Calculated properties

| Compound | Space group | System | Theory | Remark | Result |
|---|---|---|---|---|---|
| molybdenum diarsenide | C2/m | uniaxially strained by +4.5% along [001], zero transverse strain | DFT (r2SCAN) | - | density of states within about 0.2 eV of the Fermi level 0.286 states/eV per atom; energy relative to the unstrained cell 26.65 meV/atom; uniaxial stress, positive in tension 10.86 GPa |
| VN2S6 | R3 | +1.5% isotropic strain within the (0001) plane | HISS | - | density of states within about 0.2 eV of the Fermi level 0.315 states/eV per atom |
| hcp iron | - | -0.75% isotropic strain within the (11-20) plane | DFT (PBEsol) | - | density of states within about 0.2 eV of the Fermi level 1.171 states/eV per atom; mean Fermi velocity 3.817 10⁵ m/s; energy relative to the unstrained cell 2.494 meV/atom; mean in-plane stress, positive in tension -5.269 GPa |
| TaPd2 | Immm | -1.5% isotropic strain within the (100) plane | DFT (r2SCAN) | - | density of states within about 0.2 eV of the Fermi level 0.547 states/eV per atom; mean Fermi velocity 5.168 10⁵ m/s; energy relative to the unstrained cell 6.156 meV/atom; mean in-plane stress, positive in tension -4.127 GPa |
| ordered Hf0.5Ti0.5Ag | P4mm | - | WC | - | density of states within about 0.2 eV of the Fermi level 0.562 states/eV per atom; mean Fermi velocity 4.355 10⁵ m/s |
| Nb2GaC MAX phase | P63/mmc | -0.75% biaxial strain in the (0001) plane | mBEEF | - | density of states within about 0.2 eV of the Fermi level 0.409 states/eV per atom; energy relative to the unstrained cell 1.415 meV/atom; mean in-plane stress, positive in tension -2.117 GPa |
| Y2InCu3 | P4mm | - | hybrid DFT (HSE06) | - | density of states within about 0.2 eV of the Fermi level 0.504 states/eV per atom |
| Ag5Li | Pmmm | - | AM05 | - | density of states within about 0.2 eV of the Fermi level 0.270 states/eV per atom |
| Mg6GaAl | P4/mmm | - | optB88-vdW | doubtful: the k-mesh, or the interpolation on it, may be too coarse | density of states within about 0.2 eV of the Fermi level 0.397 states/eV per atom |
| Au3AgZn2 | P4/mmm | using the Au3AgCu2 cell parameters | DFT (PBEsol) | - | density of states within about 0.2 eV of the Fermi level 0.299 states/eV per atom |
| VNi5 | C2/m | +1.5% [001] uniaxial strain | DFT (r2SCAN) | - | density of states within about 0.2 eV of the Fermi level 0.992 states/eV per atom |
| ReNi5 | P-62m | - | vdW-DF-cx | - | density of states within about 0.2 eV of the Fermi level 1.307 states/eV per atom |
| ordered Zr0.5Ti0.5N | P-3m1 | - | DFT (PBEsol) | - | density of states within about 0.2 eV of the Fermi level 0.335 states/eV per atom |
| AlGeSb | P-3m1 | - | r2SCAN+SOC | - | density of states within about 0.2 eV of the Fermi level 0.046 states/eV per atom |
| tantalum monoboride | Cmcm | uniaxially strained by +1.5% along [001], zero transverse strain | DFT (r2SCAN) | - | density of states within about 0.2 eV of the Fermi level 0.198 states/eV per atom; mean Fermi velocity 6.676 10⁵ m/s; energy relative to the unstrained cell 4.410 meV/atom; uniaxial stress, positive in tension 8.397 GPa |
| Ca2AgGa | P4/mmm | - | HSEsol | - | density of states within about 0.2 eV of the Fermi level 0.491 states/eV per atom |
| Ti3RuCu4 | P4/mmm | - | DFT (PBEsol) | - | density of states within about 0.2 eV of the Fermi level 0.497 states/eV per atom; spin polarisation near the Fermi level -5.88 %; shear modulus (Hill average) 76.78 GPa; Young's modulus (Hill average) 201.3 GPa; elastic constant C11 246.2 GPa; elastic constant C12 164.2 GPa |
| La2Pd2GeAs | P-6m2 | - | LAK | - | density of states within about 0.2 eV of the Fermi level 0.496 states/eV per atom |
| TaWB | Cmcm | - | WC | - | density of states within about 0.2 eV of the Fermi level 0.307 states/eV per atom |
| YScGa2N4 | P4/mmm | using the YScIn2N4 cell parameters | vdW-DF3-opt1 | - | density of states within about 0.2 eV of the Fermi level 0.147 states/eV per atom |
| quaternary Heusler MnCoNiSn | - | - | AM05 | - | density of states within about 0.2 eV of the Fermi level 0.874 states/eV per atom; mean Fermi velocity 3.250 10⁵ m/s; spin polarisation near the Fermi level -44.42 %; largest spin moment on one atom 3.318 μB |
| FeB-type titanium monosilicide | Pnma | shear strain of +2.25% between the [100] and [010] directions | DFT (LDA) | - | density of states within about 0.2 eV of the Fermi level 0.318 states/eV per atom; energy relative to the unstrained cell 3.728 meV/atom; shear stress 3.738 GPa |
| Zr2VN3 | Amm2 | on the lattice of Nb2VN3 | hybrid DFT (HSE06) | - | density of states within about 0.2 eV of the Fermi level 0.285 states/eV per atom |
| BaCaMg | I4mm | - | rMS-RPBEl | - | density of states within about 0.2 eV of the Fermi level 1.111 states/eV per atom; mean Fermi velocity 3.241 10⁵ m/s |